Simulation summary

With PBEsol (partly with r2SCAN force constants) + T-matrix and Boltzmann transport, we obtain for Ir on C's site in 4H-SiC in P63mc (4H polytype, quasi-cubic (k) C site, charge -1, Ir relaxed off the site, no free-carrier scattering, 1e20 defects/cm³, averaged over directions) (remark: the same calculation in r2SCAN missed its lab check on dopants that give free carriers; from a small supercell, whose images affect the defect strongly) a κ_lat at 300 K with the defects modeled as pure mass disorder of 125 W/m-K.
Calculations on Pᵢ in c-boron arsenide (charge +1, defect conc. 1E20 cm-3, w/o free-carrier scattering) with HSE06 (partly with r2SCAN force constants) + T-matrix and Boltzmann transport (remark: the same calculation in r2SCAN missed its lab check on dopants that give free carriers; from a small supercell, whose images affect the defect strongly) yield a κ_L (300 K, massless defect, IFC perturbation only) of 88.1 W/m-K.
Calculations on B on O's site in wurtzite ZnO in P63mc (charge +3, B relaxed off the site, like an interstitial beside a vacancy, no free-carrier scattering, averaged over directions) with PBEsol (partly with r2SCAN force constants) + T-matrix and Boltzmann transport (remark: the same calculation in r2SCAN missed its lab check on dopants that give free carriers; the defect's scattering is probably a little low; from a small supercell, whose images affect the defect strongly; the force constants are rough) yield a κ_L at 300 K with 1 × 10¹⁷ defects/cm³ of 46.2 W/m-K, a lattice component of the thermal conductivity at 300 K with 1 × 10¹⁸ defects per cm³ of 44.9 W/m-K, a lattice thermal conductivity at 300 K for a defect concentration of 1 × 10¹⁹ cm⁻³ of 36.6 W/m-K, a lattice thermal conductivity at 300 K for a defect concentration of 1 × 10²⁰ cm⁻³ of 18.3 W/m-K and a phonon thermal conductivity at 300 K and a defect density of 1 × 10²¹ cm⁻³ of 6.07 W/m-K.
Calculations on As_O in rutile tin dioxide in P4₂/mnm (defect charge +3, off-center As resembling an interstitial next to a vacancy, scattering by free carriers excluded, 1e20 defects per cm³, mean over crystal directions) with PBEsol (partly with r2SCAN force constants) + T-matrix and Boltzmann transport (remark: the same calculation in r2SCAN missed its lab check on dopants that give free carriers) yield a κ_lat at 300 K with the defects modeled as pure mass disorder of 34.9 W/m-K.